Calculated properties

gaseous GeCl2(OiPr), name: dichloro(isopropoxo)germanium / binary-encounter-Bethe (BEB) theory on G0W0 levels//ωB97X-D3(BJ) (remark: not checked against measurements) / incident electron energy at maximum ionization cross section: 72 eV
gaseous Hf(OMe)4(NCMe), name: (acetonitrile)tetramethoxohafnium / ωB97M-V//ωB97X-D3(BJ) (remark: not checked against measurements; the ion may have a lower form) / adiabatic electron affinity E_ea: 0.26 eV
α-cristobalite SiO2(101) with a single-silanol density of 4.9 nm⁻², reaction O-Zr(NMe2)2(OH)* + H2O → O-Zr(NMe2)(OH)2* + HNMe2 (co-reactant's ligand exchange; following O-H* + Zr(NMe2)4 → O-Zr(NMe2)3* + HNMe2 and then O-Zr(NMe2)3* + H2O → O-Zr(NMe2)2(OH)* + HNMe2; the grafted Zr is bonded to one O and one OH of the surface), in-plane supercell area of 1.63 nm² / r²SCAN+rVV10 / saddle-point distance R(H···N) of the bond formed in the reaction: 1.41 Å / saddle-point distance R(Zr···O) of the bond formed in the reaction: 2.28 Å / TS bond length of the scissile O-H bond: 1.13 Å / TS bond length of the scissile Zr-N bond: 2.33 Å / lower bound for the imaginary frequency ν‡ at the saddle point: 636 cm^-1
hydroxylated m-HfO2(-111) with terminal and bridging OH coverages of 2.3 and 2.3 nm⁻², Cl atom (bonded to P) of intact adsorbed PCl3, adsorbed at a surface density of 0.76 × 10¹⁴ per cm² / PBEsol ΔSCF on r²SCAN+rVV10 geometries (remark: its lab check passed, but had no case like this; at best metastable, as a reacted form is lower) / BE(Cl 2p3/2) relative to E_vac of the surface prior to adsorption (single-line experimental calibration): 205.18 eV
a-InGaZnO4 (6.9 OH/nm²), C atom (in C2H7O3Sn; bonded to 3 H and O; one of 2 alike) of the adsorbed product of the step O-Sn(OMe)3* + H2O → O-Sn(OH)(OMe)2* + MeOH (earlier: Sn(OMe)4 monomer binds at O-H and loses OMe as MeOH), adsorbed at a surface density of 0.86 × 10¹⁴ per cm² / PBEsol ΔSCF on r²SCAN+rVV10 geometries (remark: its lab check passed, but had no case like this; one small patch, and a learned potential made the glass; the surface is metastable, as it has a lower form; the product may have lower forms) / BE(C 1s) relative to E_vac of the surface prior to adsorption (single-line experimental calibration): 290.82 eV
clean W(110) surface, Cl atom (bonded to Si) of intact adsorbed SiCl4, adsorbed at a surface density of 0.88 × 10¹⁴ per cm² / RPBE ΔSCF on r²SCAN+rVV10 geometries (remark: its lab check passed, but had no case like this; at best metastable, as a reacted form is lower; a charge-transfer final state, so the main line may lie higher) / Cl 2p3/2 core-level binding energy relative to E_F (calibrated against one experimental peak): 200.60 eV
polar orthorhombic (Pca21) ZrO2 with Si on 3.12% of the cation sites and Ce on 3.12% of the cation sites, stress-free, one quasi-random Zr30SiCeO64 cell, single domain, axis 1 the long one and 3 along the polarization as counted from fluorite / r²SCAN+rVV10 / clamped-ion e33: 0.62 C/m² / e33^int: -2.50 C/m² / clamped-ion elastic constant C33: 428 GPa
the reaction MoCl4* + SiCl3* → MoCl3* + SiCl4* on Si-terminated Mo5Si3(110) / harmonic transition-state theory on optB88-vdW//rev-vdW-DF2 (remark: the same calculation in rev-vdW-DF2 missed its lab check on barriers; close to its periodic image, so may depend on the cell's size; the barrier may be far too high, as the path may not begin at the reactant's lowest pose; the path's real top is probably higher; only an estimate, as no saddle converged) / 300 °C reverse rate constant per site at unit coverages, log10(k/s⁻¹): -3.2